{"formula": "Ba2MgAg2", "sg": "P4/mbm, no. 127", "case": "Al replacing Mg, sublattice concentration 1/6", "xc": "DFT (PBEsol)", "D(E) averaged from about 0.4 eV below to about 0.4 eV above E_F [states/eV per atom]": 0.699}
{"formula": "Ba2Mg4GaSn3", "sg": "P-4m2, no. 115", "case": "neutral interstitial Ba, calculated in a cell of 30 atoms", "xc": "hybrid DFT (HSE06)", "D(E) averaged from about 0.4 eV below to about 0.4 eV above E_F [states/eV per atom]": 0.216}
{"formula": "β-sodium borohydride", "sg": "P42/nmc, no. 137", "case": "Zn replacing B, sublattice concentration 1/8", "xc": "DFT (r2SCAN)", "energy of substitution [eV]": 4.71}
{"formula": "RuCu8Al3", "sg": "P3m1, no. 156", "xc": "hybrid DFT (HSE06)", "D(E) averaged from about 0.4 eV below to about 0.4 eV above E_F [states/eV per atom]": 0.299}
{"formula": "Sc2Ru3Al(010)", "sg": "Cmmm, no. 65", "case": "19.7 Å slab", "xc": "r2SCAN+SOC", "work function Φ [eV]": 4.25}
{"formula": "Ba3Hg10In", "sg": "C2/m, no. 12", "xc": "hybrid DFT (HSE06)", "D(E) averaged from about 0.4 eV below to about 0.4 eV above E_F [states/eV per atom]": 0.425}
{"formula": "Nb2Co3Cu", "sg": "R-3m, no. 166", "case": "neutral Nb-site vacancy, calculated in a cell of 24 atoms", "xc": "PBEsol+DMFT", "max. long-lived d moment (PM state) [Bohr magnetons]": 0.402, "maximum equal-time d-shell moment [Bohr magnetons]": 1.770}
{"formula": "PtPd8", "sg": "I4/mmm, no. 139", "xc": "DFT (PBEsol)", "D(E) averaged from about 0.4 eV below to about 0.4 eV above E_F [states/eV per atom]": 1.698}
{"formula": "TaNbNi2Al4", "sg": "Cm, no. 8", "xc": "DFT (PBEsol)", "remark": "without LO-TO splitting", "ω_max(Γ) [cm-1]": 381}
{"formula": "TaVFe2P2", "sg": "Pmn21, no. 31", "xc": "AM05", "D(E) averaged from about 0.4 eV below to about 0.4 eV above E_F [states/eV per atom]": 0.641}
{"formula": "CaZnIn", "sg": "P31m", "case": "neutral In-on-Zn antisite, 27-atom cell", "xc": "DFT (LDA)", "D(E) averaged from about 0.4 eV below to about 0.4 eV above E_F [states/eV per atom]": 0.565}
{"formula": "TiTa2VSi8", "sg": "C2", "case": "neutral Si vacancy (next to 4 Si, 2 Ta, 1 Ti and 1 V), 36-atom cell, from the pure elements", "xc": "hybrid DFT (HSE06)", "remark": "doubtful: it includes the strain energy of another functional's geometry", "formation energy E_f [eV]": 0.14}
{"formula": "B2 PtAl", "sg": "Pm-3m", "xc": "BLYP", "volume [Å³ per atom]": 15.6}
{"formula": "CaY2HfAs4", "sg": "P2/m, no. 10", "case": "La replacing Ca, sublattice concentration 1/4", "xc": "hybrid DFT (HSE06)", "energy of substitution [eV]": -0.96}
{"formula": "SrMg2As2(11-20)", "sg": "P-3m1, no. 164", "case": "8.8 Å slab", "xc": "DFT (LDA)", "calculated E_g [eV]": 1.12}
{"formula": "In2Al5P2As5", "sg": "R3m, no. 160", "case": "Si replacing As (site 1 of 5), sublattice concentration 1/20", "xc": "DFT (r2SCAN)", "lattice parameter a [angstrom]": 4.052, "c-axis length [angstrom]": 69.98, "⟨d_NN⟩ (dopant site, 4-fold coordination) [angstrom]": 2.439, "per-atom volume change ΔV/V_0 [%]": 0.011}